PBE+D3(BJ) gives a 2D form of monoclinic Hf<sub>2</sub>ZrSe<sub>6</sub> in C2/m, monoclinic (2-layer-thick film) an electron affinity of 5.11 eV. TPSS predicts that chalcopyrite zinc silicon phosphide (110) (t<sub>film</sub> = 17.2 Å) has an electron affinity of 4.57 eV. HSE06@PBE predicts that the (101) surface of KInTe2 in I4/mcm (8.5 Å film) has an electron affinity of 3.18 eV. DFT-PBEsol predicts that tetragonal ordered In<sub>0.75</sub>Ga<sub>0.25</sub>Te (100) in I-42m, tetragonal (t<sub>film</sub> = 8.3 Å) has an electron affinity of 4.54 eV. HSE06@PBE gives tetragonal In<sub>2</sub>GaP<sub>3</sub> (100) in I-4m2, tetragonal (t<sub>film</sub> = 4.0 Å) an electron affinity of 3.48 eV. HSE06@PBE gives the (001) face of monoclinic YNbO<sub>4</sub> (yttrium niobate) in P2/c, monoclinic (t<sub>film</sub> = 5.3 Å) an electron affinity of 2.38 eV. DFT-r2SCAN gives the (110) face of cubic ZrSiO<sub>4</sub> (zirconium orthosilicate) in F-43m, cubic (t<sub>film</sub> = 5.8 Å) an electron affinity of 3.90 eV. PBE+D3 predicts that a film with its surfaces parallel to the (001) planes of MgO (magnesia) (~8 Å thick, outermost Mg replaced by Cd) has an electron affinity of 2.51 eV. DFT-PBEsol predicts that tetragonal ordered CsIn<sub>0.5</sub>Al<sub>0.5</sub>Br<sub>2</sub>Cl (100) in I4/mmm, tetragonal (t<sub>film</sub> = 15.8 Å) (remark: doubtful: the cells may differ in a second way, such as a distortion that only some of them made, so their differences needn't come from the stated change) has an electron affinity of 2.52 eV. DFT-PBE gives trigonal ordered Sn<sub>0.25</sub>Si<sub>0.25</sub>Ge<sub>0.5</sub> (11-20) in P3m1, trigonal (H-terminated 4.1 Å slab) an electron affinity of 2.82 eV. DFT-PBE gives trigonal InGaNAs (11-20) in P3m1, trigonal (t<sub>film</sub> = 3.8 Å) an electron affinity of 3.63 eV. DFT-HSE06 predicts that tetragonal YScN<sub>2</sub> (110) in P4/mmm, tetragonal (t<sub>film</sub> = 7.0 Å) has an electron affinity of 2.56 eV.